Calculated properties

According to rev-vdW-DF2, RhF6 on Si-terminated MnP-type RhSi(011) (cell axes b < a < c) pre-covered with 20.2 Rh/nm² (1.58 nm² cell) (remark: this method missed its lab check on clean surfaces; an adsorbed state may be short-lived; it may split as it lands) has a weakening of adsorption relative to the clean surface (positive if weaker) of 0.77 eV.

At the HSE06 ΔSCF on r²SCAN+rVV10 geometries level, a C atom (bonded to 3 H and N; one of 4 alike) of intact adsorbed SiMe2(NMe2)2 on MgO(100) (clean surface) (coverage 0.71 per nm²) (remark: not checked against measurements) shows a C 1s photoemission peak shift on the binding-energy scale, taking C coordinated to 3 H and one N in vapor-phase SiMe2(NMe2)2 as zero of -0.35 eV.

According to RPBE//rev-vdW-DF2, the elementary step H2* → 2H* on Ir(111) with an I precoverage of 5.8 × 10¹⁴ atoms/cm² (1.03 nm² cell) (remark: no saddle, as the path falls straight to the products) has an energy of the highest point on the proposed reaction path with respect to the isolated adsorbed products of 0.77 eV and a barrier along the proposed path, relative to the gas-phase reactant of 0.16 eV.

At the r²SCAN level, the Cu interstitial complexed with La incorporated on the Hf sublattice (Cu_i–La_Hf) in monoclinic hafnia (charge -2) shows a Bader effective charge of an individual O atom at a distance of 1.7 Å from the defect center of -1.26 e, a Bader effective charge of an individual O atom at a distance of 2.0 Å from the defect center of -1.35 e, a Bader charge on a single O atom at 2.4 Å from the defect centre, the lower of 2 distinct values there of -1.36 e, a Bader charge of one O atom 2.4 Å from the defect center (higher value of the 2 types at that distance) of -1.30 e, a Bader effective charge of an individual O atom at a distance of 2.5 Å from the defect center of -1.31 e and a Bader charge on a single Hf atom at 2.7 Å from the defect centre, the lower of 2 distinct values there of 2.48 e.

According to LDA on r²SCAN+rVV10 geometries, a free-standing (211) film of 5 cation layers cut from antipolar orthorhombic (Pbca) Hf0.5Zr0.5O2 (indexed on a 10.0 × 5.2 × 5.1 Å cell, Hf and Zr in alternate planes, with 4 × (O replaced by 2 F) on each face per 90 Å² cell) (remark: not checked against measurements) has a γ_surf (mean of both faces, relative to the crystal and free HF and H2O at 0 K) of -0.1 J m⁻², an energy measured from bulk monoclinic (P21/c) and reservoirs of free HF and H2O at 0 K of -10.9 meV per cation, an energy of the parent bulk crystal relative to the bulk monoclinic (P21/c) phase of 26.8 meV per cation, a ΔE per O → 2 F exchange vs. the bare slab (HF in, H2O out, negative if favorable) of -2.286 eV and an absolute difference in E_vac between the top and bottom surfaces of 0.06 eV.

At the HISS level, a threefold-coordinated Ge with two Si and one Ge neighbours and an unpaired dangling bond, near SiO2 on relaxed Si0.5Ge0.5(001) (0.5 Å into the Si0.5Ge0.5 from interface 2, total charge +1, reaction: Ge-H + H in a bond of the channel → bare Ge + H2) (remark: one path at one site in one model; the reactants have a lower arrangement; the same calculation in HSE06 missed its lab check) shows a forward reaction barrier of 1.06 eV and a reaction energy of 0.22 eV.

At the LAK on r²SCAN geometries level, an O atom (of a hydroxyl; neighbours In at 2.09 Å (which has 5 O), In at 2.12 Å (6 O); H at 0.981 Å; 0.98 Å from the defect) at an O vacancy holding two H (charge +2; as one H on metal and a hydroxyl; the missing O was bonded to 2 In and 2 Ga; nearest metals Ga at 1.9 Å, In at 2.2 Å, In at 2.3 Å, Ga at 3.3 Å and Ga at 3.5 Å) in amorphous ternary oxide containing indium and gallium in a mole ratio of 2 to 1 (remark: such values missed their lab check; a learned potential made the glass; the sign means little, as η is near 1) shows an electric quadrupole coupling constant C_Q of the O-17 nucleus of -6.10 MHz and a quadrupole asymmetry parameter η of 0.99.

At the HSE06-D3(BJ)//r²SCAN+rVV10 with a CCSD(T) cluster correction level, the etch step (*N)2(*NH)SiH + HF(g) + NH3(g) → (*N)(*NH)SiHF + *NH + NH3(g) (HF breaking the Si-N back bond (to *N), with NH3 as the proton's relay) on β-Si3N4(0001) with 6.0 Si-H and 6.0 NH per nm² (1.50 nm² cell) (remark: r2SCAN+rVV10 missed its lab check on barriers) shows an activation energy Ea with respect to the adsorbed reactant state of 1.22 eV, a TS energy relative to isolated reactants of 0.26 eV and an Ea,rev (from adsorbed products) of 0.49 eV.